* amorphous SnO2, reaction Sn-O + H2O → Sn-OH + H-O of one molecule with one Sn-O bond, at one 2.05 Å bond picked as typical, with the attacked Sn bonded to 6 O, and the leaving O to 3 Sn at angles of 102° and 130° to the bond: transition-state theory on r2SCAN+rVV10 (remark: not checked against measurements; a learned potential made the glass; other bonds change too; may be several orders of magnitude too high; the search is unsure in glasses with a metal; the attacked bond doesn't fully break; includes a lasting rearrangement of the glass; no tunnelling or back reaction) base-10 logarithm of the per-bond reaction rate in s⁻¹ under equilibrium with the gas phase (p = 1 bar, T = 25 °C) -19.9